At the r2SCAN level, Ge2TaTiZr (Cmmm) shows a mean nearest-neighbour (NN) distance of zirconium for a coordination number of 6 of 2.781 Å.